First-principles data

Task: estimate the r2SCAN+rVV10 result for BaLa2ZnO5 in I4/mcm.
Answer: D_calc 6.82 g/cm^3, energy relative to the most stable decomposition products -29 meV per atom and E_coh 6.09 eV per atom

Q: What does r2SCAN meta-GGA give for rhombohedral HfTa2C2 in R-3m?
A: The D_calc is 14.13 g/cm^3, the E_coh is 8.36 eV per atom and the D(E_F) is 0.182 per eV per atom.